Calculated properties

| Compound | Case | Theory | Hirshfeld partial charge on the Ir atom of the first reactant [e] | H–H distance of the second reactant's reacting bond [angstrom] | Mayer bond index of the reacting H–H bond of the second reactant |
|---|---|---|---|---|---|
| gas-phase oxidative addition of H2 to IrH(CO)3 to form IrH3(CO)3 | - | ωB97X-D3(BJ) | -0.10 | 0.76 | 1.00 |
| H2 oxidative addition at the iridium center of Ir(acac)(CO) yielding IrH2(acac)(CO) in the gas phase | acac: acetylacetonate | ωB97X-D3(BJ) | 0.11 | 0.76 | 1.00 |